First-principles data

TiN(111) with 1 ML NH on the next N sites and adsorbed N₂, coverage 1.08 per nm², intact | r2SCAN+rVV10 (remark: an idealized termination) | min. nonbonded d(N···H), N in adsorbate, H in surface: 2.56 angstrom | largest Δd(N-N) on adsorption: 0.002 angstrom
N₂ on AlN(0001) with 75% of top Al sites capped by NH₂ and 25% by NH₃, coverage 1.00 per nm², intact | r2SCAN+rVV10 (remark: the slab has an unscreened polarization field) | min. nonbonded d(N···H), N in adsorbate, H in surface: 2.89 angstrom | largest Δd(N-N) on adsorption: 0.001 angstrom